First-principles data

1. H4MnO2Br2 (No. 12), +1% uniaxial deformation along [010]: DFT-r2SCAN (remark: not the ground state) largest local spin magnetic moment μ_spin 4.544 μB, elastic strain energy 0.059 meV atom⁻¹, uniaxial stress (+ tensile, − compressive) 0.221 GPa
2. Cd2SnCuO4 (No. 25): DFT-PBE largest local spin magnetic moment μ_spin 0.528 μB